Simulation summary

Si(nPr)Cl3 adsorbed on bare β-Mo2N(001) (coverage 0.69 per nm², intact) was studied in rev-vdW-DF2 (remark: the surface is metastable, as it has a lower form; at best metastable, as a reacted form is lower in r2SCAN+rVV10; a bond of the surface opens), where its shortest bond length between an Si atom of the adsorbate and an N atom of the surface equals 1.75 Å.
adsorbed SiH<sub>2</sub> on the distorted bare c-TaN(100) surface (associative (non-dissociative) adsorption at 0.65 nm⁻²) was studied in RPBE (remark: the thin slab distorts; the surface is metastable, as it has a lower form; a bond of the surface opens), where its shortest bond length between an Si atom of the adsorbate and an N atom of the surface equals 1.70 Å.
Within rev-vdW-DF2, SiH3(NMe2) adsorbed on bare TiN(100) (associative (non-dissociative) adsorption at 0.86 nm⁻²) is found to have a shortest bond length between an Si atom of the adsorbate and an N atom of the surface of 1.76 Å.
SiF<sub>2</sub>(ads) on β-Si<sub>3</sub>N<sub>4</sub>(0001), surface termination 6.0 NH<sub>2</sub>/nm² + 6.0 NH/nm² (associative (non-dissociative) adsorption at 0.67 nm⁻²) was studied in r2SCAN+rVV10 (remark: at best metastable, as a reacted form is lower in r2SCAN+rVV10), where its shortest bond length between an Si atom of the adsorbate and an N atom of the surface equals 1.97 Å and its largest change in Si-F bond length on adsorption equals 0.060 Å.
Within r2SCAN+rVV10, SiCl<sub>4</sub>/Si(100)-(2×1) with NH<sub>2</sub> and H on opposite ends of each dimer and every NH<sub>2</sub> on the same side of the row (associative (non-dissociative) adsorption at 0.85 nm⁻²) is found to have a shortest bond length between an Si atom of the adsorbate and an N atom of the surface of 1.99 Å and a largest change in Si-Cl bond length on adsorption of 0.110 Å.